When 1T-titanium(IV) selenide ([1-100] axis strained uniaxially by -1.2%) is calculated with rVV10, the DOS near EF (about ±0.2 eV) is 0.334 states/eV per atom, the Fermi velocity averaged over the Fermi surface is 3.438 10⁵ m/s, the strain energy Es is 1.065 meV per atom and the tension-positive uniaxial stress is -1.187 GPa.